ThCr2Si2-type BaNi2As2
functional: r²SCAN
density: 6.68 g/cm³
cohesive energy: 4.16 eV/atom
states at Fermi level: 0.696 per eV per atom

Hf17TiO19N11 (Cm, no. 8)
functional: r²SCAN
density: 8.88 g/cm³
energy above competing phases: 31 meV/atom
cohesive energy: 7.59 eV/atom

Y4C7 (P2_1/c, no. 14)
functional: r²SCAN+rVV10
density: 4.62 g/cm³
energy above competing phases: -31 meV/atom
cohesive energy: 6.95 eV/atom

LiAgInAlO4 (P21/m)
functional: r²SCAN
density: 5.96 g/cm³
energy above competing phases: 87 meV/atom
cohesive energy: 4.74 eV/atom

W9Tc11Zn3Si37 (P4, no. 75)
functional: r²SCAN
density: 8.36 g/cm³
energy above competing phases: 41 meV/atom
cohesive energy: 5.68 eV/atom
states at Fermi level: 0.20 per eV per atom

rock-salt quicklime
functional: r²SCAN+rVV10
density: 3.42 g/cm³
energy above competing phases: -979 meV/atom
cohesive energy: 5.81 eV/atom
measured: density 3.4 g/cm³ (298 K), cohesive energy 1062 kJ/mol, or 5.503 eV per atom (standard enthalpy of atomisation)

copper(I) oxide (I4/mmm, no. 139)
functional: r²SCAN
density: 6.19 g/cm³
energy above competing phases: 170 meV/atom
cohesive energy: 3.89 eV/atom
measured: Cu2O (Pn-3m): density 6.1 g/cm³, cohesive energy 1094.4 kJ/mol (298 K)

RbCu(SH)2 (C2, no. 5)
functional: r²SCAN
density: 2.59 g/cm³
energy above competing phases: 44 meV/atom
cohesive energy: 3.06 eV/atom

CaBe2N2 (I4/mcm, no. 140)
functional: r²SCAN
density: 2.68 g/cm³
energy above competing phases: 28 meV/atom
cohesive energy: 5.10 eV/atom

RbHf2Zr2N5 (P6_3/mmc, no. 194)
functional: r²SCAN
density: 8.56 g/cm³
energy above competing phases: 15 meV/atom
cohesive energy: 6.58 eV/atom
states at Fermi level: 0.15 per eV per atom

Co16Al15B (Fm-3m, no. 225)
functional: r²SCAN
density: 6.33 g/cm³
energy above competing phases: 53 meV/atom
cohesive energy: 4.71 eV/atom
states at Fermi level: 0.16 per eV per atom

PbGe12Si11O48 (C2, no. 5)
functional: r²SCAN
density: 3.75 g/cm³
energy above competing phases: 69 meV/atom
cohesive energy: 5.52 eV/atom